DFT results

1. a-Ga-Zn-O (cation ratio Ga:Zn = 2:1), O vacancy (charge +1; the missing O was bonded to 3 Ga; nearest metals Ga at 1.6 Å, Ga at 1.8 Å, Ga at 1.9 Å, Ga at 3.3 Å and Zn at 3.5 Å): HSE06 on r²SCAN geometries (remark: not checked against measurements; a learned potential made the glass; it may ionize in a larger cell; this form is never the stable one in HSE06) standard deviation of the full EPR spectrum due to In, Ga and H hyperfine splittings 63.3 mT, RMS field spread σB of the whole In, Ga and H EPR hyperfine pattern about its center of gravity (largest single-nucleus contribution excluded) 23.5 mT, spin participation ratio (as a fraction of a cell of about 170 atoms) 0.052
2. non-crystalline InGaZnO4 formed by cooling at 3 kelvin per picosecond, O vacancy (charge +1; the missing O was bonded to 1 In, 1 Ga and 2 Zn; nearest metals Ga at 1.9 Å, Zn at 2.0 Å, Zn at 2.3 Å, In at 2.5 Å and Zn at 3.0 Å): r2SCAN (remark: not checked against measurements; a learned potential made the glass; this form is never the stable one in HSE06) standard deviation of the full EPR spectrum due to In, Ga and H hyperfine splittings 58.3 mT, RMS field spread σB of the whole In, Ga and H EPR hyperfine pattern about its center of gravity (largest single-nucleus contribution excluded) 22.6 mT, spin participation ratio (as a fraction of a cell of about 170 atoms) 0.053
3. amorphous In-Ga-Zn-O (In:Ga:Zn = 4:2:3), O vacancy (charge +1; the missing O was bonded to 3 In; nearest metals In at 1.9 Å, In at 2.2 Å, In at 2.3 Å, Ga at 3.0 Å and Zn at 3.1 Å): r2SCAN (remark: not checked against measurements; a learned potential made the glass; it may ionize in a larger cell; this form is never the stable one in HSE06) standard deviation of the full EPR spectrum due to In, Ga and H hyperfine splittings 232.5 mT, RMS field spread σB of the whole In, Ga and H EPR hyperfine pattern about its center of gravity (largest single-nucleus contribution excluded) 78.4 mT, spin participation ratio (as a fraction of a cell of about 170 atoms) 0.076
4. amorphous In-Ga-Zn-O (In:Ga:Zn = 1:3:2), O vacancy (charge +1; the missing O was bonded to 1 In and 3 Ga; nearest metals Ga at 1.6 Å, Ga at 1.8 Å, Ga at 2.3 Å, In at 2.4 Å and Ga at 3.2 Å): LAK on r²SCAN geometries (remark: not checked against measurements; a learned potential made the glass; this form is never the stable one in HSE06) standard deviation of the full EPR spectrum due to In, Ga and H hyperfine splittings 35.5 mT, RMS field spread σB of the whole In, Ga and H EPR hyperfine pattern about its center of gravity (largest single-nucleus contribution excluded) 23.7 mT, spin participation ratio (as a fraction of a cell of about 170 atoms) 0.055